Calculated properties

[GGA-PBEsol] ordered Ta0.5Nb0.5Se4 in P422, (001) in-plane biaxial strain of +2.4%, no out-of-plane cell relaxation: density of states within about 0.2 eV of the Fermi level = 0.266 states/eV per atom, energy relative to the unstrained cell = 10.32 meV/atom, mean in-plane stress, positive in tension = 2.991 GPa
[PET-MAD-S 1.6 (machine-learned potential)] ScInN2 in P3m1 (remark: without LO-TO splitting): top optical phonon = 557 cm⁻¹
[PET-MAD-S 1.6 (machine-learned potential)] ZrTi3Ge4Si4 in C2, +0.5% uniaxial strain along [001]: volume = 16 Å³ per atom
[GGA-PBE] Ca2F6Zn in Immm: theoretical band gap = 5.3 eV